Calculations on the (100) face of PtIn3 (#64) with DFT-PBE yield a surface energy per unit area of 0.45 J m⁻².